Simulation summary

Compound & Space group & System & Method & Remark & Result \\
\hline
gaseous RhMeF & - & name: fluoro(methyl)rhodium & B2GP-PLYP-D3(BJ)//ωB97X-D3(BJ) & - & E_el(quartet) − E_el(doublet) 0.35 eV \\
zinc blende BP & - & substitutional C on the P site, q = -1, defect density 1×10²⁰ cm⁻³, without phonon-carrier scattering & HSE06 (partly with r²SCAN force constants) + T-matrix and Boltzmann transport & the same calculation in r2SCAN missed its lab check on dopants that give free carriers; from a small supercell, whose images affect the defect strongly & mean defect scattering rate of 1.5 THz phonons 0.012 ns⁻¹; mean defect scattering rate of 2 THz phonons 0.039 ns⁻¹; mean defect scattering rate of 3 THz phonons 0.19 ns⁻¹; mean defect scattering rate of 4 THz phonons 0.59 ns⁻¹; mean defect scattering rate of 6 THz phonons 3.8 ns⁻¹; mean defect scattering rate of 8 THz phonons 21 ns⁻¹ \\
gas-phase reaction cyclo[CH(SiCl3)CHCHCHCH] → cyclo[C(SiCl3)CHCHCHCH] + H & - & - & rev-vdW-DF2//PBE0-D3(BJ) & not checked against measurements & Δ_rH(298 K) 344.5 kJ mol⁻¹ \\
bond-breaking step that turns adsorbed CH3CHCH2 into adsorbed CH2CHCH2 plus hydrogen adatom on Al/Rh-terminated RhAl(110) & - & - & optB88-vdW//rev-vdW-DF2 & not checked against measurements & energy of reaction with all species adsorbed separately -0.03 eV \\
the aqueous reaction HF + SiHF2(GeH3) → SiF3(GeH3) + H2 & - & undissociated molecules at 1 mol/L in pure water, no explicit solvent & DLPNO-CCSD(T)/CBS//B3LYP-D4 plus ωB97M-V/SMD solvation & checked against only a few measurements; the continuum hydrates HF too weakly & Gibbs free energy change for the reaction at 25 °C -121.1 kJ mol⁻¹ \\
cleavage of the Y–O bond by aqueous OH⁻ in the Y(OH)F(H2O)-OY(OH)2(H2O) cluster model of Y2O3 & - & reactants plus 3 explicit H2O, etchant conc. 1 M, hydrolysis route & ωB97M-V/C-PCM//B3LYP-D4 & this method missed its lab check; the change with temperature is unreliable; the metal has fewer neighbors than in many solids, so may react far more easily than its film; the metal may hold too few waters; ωB97M-V's barriers on metals are below measured ones; forms with a further bridge, which can be much lower, were left out & log10 of the reaction rate per bond in 1/s from the Eyring equation at 80 °C with 1 M etchant 3.9 \\
the bcc W(110) / 2 atomic planes of rock-salt TiN(001) / bcc W(110) junction & - & listed from the bottom up, matched at 15:12:15 surface cells, strained by up to 2.2%, each crystal's close-packed rows turned from the last one's by 8° then 8° & r2SCAN meta-GGA & an idealized interface & interlayer distance from the underlying W to the TiN 2.12 angstrom; closest W-N approach between the lower W and the TiN 2.10 angstrom; closest W-Ti approach between the lower W and the TiN 2.65 angstrom \\
free-standing HfO2 slab (parent phase: tetragonal P42/nmc, orientation: (001), cation layers: 6) & - & indexed with a = 3.6 Å, b = 3.6 Å, c = 5.2 Å, coverage of 3 H2O per 25 Å² on each surface & r²SCAN+rVV10 & not checked against measurements; the film left that phase as it relaxed, and what it became depends on the search; some molecules are loosely bound and turn easily; sensitive to the arrangement of H & bulk-referenced out-of-plane strain between cation planes 1 and 2 (labeled from the higher-vacuum-level side) 3.5 %; bulk-referenced out-of-plane strain between cation planes 2 and 3 (labeled from the higher-vacuum-level side) 2.9 %; bulk-referenced out-of-plane strain between cation planes 3 and 4 (labeled from the higher-vacuum-level side) 2.9 %; bulk-referenced out-of-plane strain between cation planes 4 and 5 (labeled from the higher-vacuum-level side) 2.9 %; bulk-referenced out-of-plane strain between cation planes 5 and 6 (labeled from the higher-vacuum-level side) 3.4 % \\
amorphous SiO2 with a methylated surface, used as a model of SiOCH, having 2.8 Si-CH3 and 1.4 OH per square nanometer & - & butylsilane adsorbed, 1.45 nm² of surface per supercell & HSE06-D3(BJ)//r²SCAN+rVV10 & not checked against measurements; one patch of a glass that a learned potential made; the slab may have a lower form & molecular E_ads, negative for exothermic adsorption -0.73 eV \\
reaction ScBr3(g) + SiH2Cl2(g) → Sc(SiHCl2)Br2(g) + HBr(g) & - & - & collision-limit rate theory on CCSD(T)//ωB97X-D3(BJ) & not checked against measurements; no saddle was found, and the real rate may be far lower & base-10 logarithm of an upper limit to the limiting high-pressure rate constant k_∞ in cm³ molecule⁻¹ s⁻¹ at 100 °C -31.2; base-10 logarithm of an upper limit to the limiting high-pressure rate constant k_∞ in cm³ molecule⁻¹ s⁻¹ at 200 °C -26.7; base-10 logarithm of an upper limit to the limiting high-pressure rate constant k_∞ in cm³ molecule⁻¹ s⁻¹ at 300 °C -23.7; base-10 logarithm of an upper limit to the limiting high-pressure rate constant k_∞ in cm³ molecule⁻¹ s⁻¹ at 400 °C -21.6 \\
Sr impurity replacing Hf at the 180° DW on (010) in the polar o-phase (Pca2_1) of HfO2 & - & tetragonal order parameter of equal sign on both sides, polar layers in registry, charge q = -2, defect at (0, 0, 0) referred to the nonpolar parent cell, 53 Å² of wall per defect & r²SCAN+rVV10 & not checked against measurements; uncorrected for its images' field, which can attract the wall & magnitude of the energy change of the defect from one domain to the other 0.000 eV \\
loss of one Cl atom from adsorbed MoO2Cl2 to the Mo(110) surface, leaving MoO2Cl* and Cl*, at a silicon precoverage of 10.7 atoms per nm² & - & slab area 1.12 × 10⁻¹⁴ cm² per cell & RPBE//rev-vdW-DF2 & an adsorbed state may be short-lived & forward barrier E_a,fwd, referenced to the adsorbed reactant 0.22 eV \\
atomic Cl adsorbed on bare Ru(10-10) & - & coverage 1.09 per nm² & vdW-DF2 & the same calculation in r2SCAN+rVV10 missed its lab check & adsorption energy (negative if bound) -3.49 eV; E_ad referenced to 0.5 Cl2 -2.36 eV \\
F_O defect in a-In-Ga-Zn-O with a cation ratio of In:Ga:Zn = 3:1:1 & - & oxygen position formerly bound to gallium (1.87 Å) and indium (2.18, 2.25, 2.30 Å), electron chemical potential at the CBM, atomic references ½F2 and ½O2 & HSE06 hybrid DFT & a learned potential made the glass; not checked against measurements; one site in one model & formation energy at charge +1 -0.70 eV \\
AlH(CH3)F/IrAl(110) with mixed Al/Ir termination & - & - & rev-vdW-DF2 & this method missed its lab check on binding energies; a bond is so stretched that an adsorbate may be little more than its pieces & harmonic Gibbs free energy of adsorption at 10 Pa and 200 °C -1.80 eV; harmonic Gibbs free energy of adsorption at 10 Pa and 300 °C -1.53 eV; harmonic Gibbs free energy of adsorption at 10 Pa and 400 °C -1.26 eV \\
gaseous BMe(NH2) & - & name: amido(methyl)boron & ωB97M-V//ωB97X-D3(BJ) & not checked against measurements; more diffuse functions might bind the anion more & adiabatic EA 0.01 eV; vertical electron detachment energy of the anion 0.19 eV \\
Cl adsorbed on clean cubic TaN(100), coverage 15.6 nm⁻² & - & reaction 1/2 Cl2(g) → Cl(surface), periodic surface cell, 0.77 nm² in area & rev-vdW-DF2//r²SCAN+rVV10 & not checked against measurements; a rebuilt layer, which a real surface needn't reach; r2SCAN+rVV10's magnetism here may be an artefact; the slab may be too thin; the starting surface has a lower form & ΔE_r averaged over coverage from 0 to this value -2.16 eV; average ΔE of reaction over the coverage range from 10.4 per nm² to the present coverage -1.78 eV \\
GaAs & F-43m, #216 & B substituting for Ga at an intrinsic stacking fault (ISF) on (111), q = 0 & r²SCAN (VASP) & not checked against measurements & E_seg at the site nearest the fault plane, negative for binding 0.041 eV; ΔE_seg (most favorable site near the fault, negative = segregation favored) -0.007 eV \\
3C-SiC & F-43m & Sr on Si's site, charge +2, 2 unpaired electrons, no free-carrier scattering, 1e20 defects/cm³, 300 K, relaxation-time approximation & r²SCAN + T-matrix and Boltzmann transport & this method missed its lab check on dopants that give free carriers; the defect's scattering is probably a little low; leaves out scattering by the defect's spin or reorientation; may not be converged in the phonon mesh & frequency below which phonons carry 50% of the heat 4.1 THz; phonon mean free path Λ corresponding to a normalized cumulative thermal conductivity of 50% 270 nm \\
bilayer of α-In2Se3 (fourfold side up) on α-In2Se3 (fourfold side down) in AbBcA AcBbA stacking & - & +4% in-plane biaxial strain, sites labeled bottom to top, uppercase for anions and lowercase for cations & DFT-LDA & not checked against measurements; rough, as the gap is nearly or fully closed & E_tot − E_tot(AbBcA BaCcB stacking) 137.42 meV per unit cell; van der Waals gap (distance between facing atomic planes) 3.737 angstrom \\
Si(100)-(2×1), with one H on each dimer atom, after adsorbing 5.1 HCl per nm² & - & 1.18 nm² cell & r²SCAN+rVV10 & a rebuilt layer, which a real surface needn't reach; from a provisional projection & mean H-Si ICOHP for added hydrogen bonded to 1 Si -6.06 eV; mean H-Si bond order (ICOBI) for added H bonded to 1 Si 0.93 \\
YZn12 & I4/mmm & r2SCAN structure & r2SCAN meta-GGA & - & resistivity–mean free path product for transport along a, constant-λ approximation 20.0 ×10⁻¹⁶ Ω m²; (ρ₀λ)_c, constant mean free path 11.1 ×10⁻¹⁶ Ω m²; product of bulk resistivity and electron mean free path ρ_0λ (constant λ, conductivity averaged over directions) 15.8 ×10⁻¹⁶ Ω m² \\
amorphous phase of In-Ga-Zn-O with 2:2:1 cation stoichiometry & - & O atom (bonded to 3 In and 1 Ga; 3.73 Å from the defect) at interstitial H (charge -1; as a hydroxyl; nearest metals In at 2.6 Å, In at 2.6 Å, In at 2.7 Å, Ga at 2.8 Å and In at 2.8 Å) & r2SCAN meta-GGA & not checked against measurements; a learned potential made the glass; it may ionize in a larger cell; metals trap two of the electrons, and in HSE06 such forms are almost never as stable as charge +1; without the cell's charged background, about 0.2 eV higher per unit of positive charge; with the core hole its sign may differ & initial-state O 1s core-level binding energy shift relative to the O average in the defect-free film 0.01 eV; initial-state contribution to the O 1s binding energy shift, referenced to the same atom with no defect present 0.22 eV \\
gas-phase reaction Al(iPr-amd)(C2H5)2 → Al(C2H5)2 + iPr-amd & - & iPr-amd: N,N'-diisopropylacetamidinate & optB88-vdW//PBE0-D3(BJ) & not checked against measurements & Δ_rH(298 K) 485.3 kJ mol⁻¹ \\